Calculated properties

## a bilayer of WSSe (Se-W-S from the bottom) on WSe2 with its upper layer shifted 7/12 of the cell's long diagonal from AbA AcA stacking, sites lettered from the bottom, anions in capitals, strained to a common lattice, AbA BaB is at 1/3
r2SCAN+rVV10 results
remark: not checked against measurements
energy relative to AbA BaB stacking: 26.89 meV per unit cell
vertical distance between the nearest atomic planes of adjacent layers: 3.442 angstrom
out-of-plane potential difference (top minus bottom, in vacuum): -697.4 mV

## bilayer of WSSe (Se-W-S from the bottom) on MoSSe (Se-Mo-S from the bottom) with its upper layer shifted 5/12 of the cell's long diagonal from AbA AcA stacking, sites lettered from the bottom, anions in capitals, strained to a common lattice, AbA BaB is at 1/3
r2SCAN+rVV10 results
remark: not checked against measurements
energy relative to AbA BaB stacking: 9.96 meV per unit cell
vertical distance between the nearest atomic planes of adjacent layers: 3.248 angstrom
out-of-plane potential difference (top minus bottom, in vacuum): -1349.2 mV

## a bilayer of WSSe (S-W-Se from the bottom) in AbA AcA stacking, sites lettered from the bottom, anions in capitals
optB86b-vdW results
remark: not checked against measurements; sensitive to the choice of valence shells
energy relative to AbA BaB stacking: 69.15 meV per unit cell
vertical distance between the nearest atomic planes of adjacent layers: 3.689 angstrom

## a bilayer of WSSe (S-W-Se from the bottom) on MoSe2 midway between AbA BaB and AbA CbC stacking, sites lettered from the bottom, anions in capitals, strained to a common lattice
r2SCAN+rVV10 results
remark: not checked against measurements
energy relative to AbA BaB stacking: 20.63 meV per unit cell
vertical distance between the nearest atomic planes of adjacent layers: 3.314 angstrom
out-of-plane potential difference (top minus bottom, in vacuum): 667.5 mV

## bilayer of H-WSTe (Te-W-S from the bottom) on MoSe2 midway between AbA BaB and AbA CbC stacking, registry given bottom first, anions in caps, strained to a shared lattice constant a
rev-vdW-DF2 results
remark: not checked against measurements; sensitive to the choice of valence shells
energy relative to AbA BaB stacking: 35.16 meV per unit cell
vertical distance between the nearest atomic planes of adjacent layers: 3.502 angstrom

## bilayer of MoSSe (S-Mo-Se from the bottom) on MoSSe (Se-Mo-S from the bottom) in AbA CbC stacking, bottom-up stacking notation, uppercase anions
HSE06-D3(BJ) on r2SCAN+rVV10 geometries results
remark: not checked against measurements; sensitive to the layer spacing, which this method didn't relax
energy relative to AbA BaB stacking: 6.80 meV per unit cell